First-principles data

## AgInSTe (R3m)
HSE06 results
density of states within about 0.4 eV of the Fermi energy: 0.203 states/eV per atom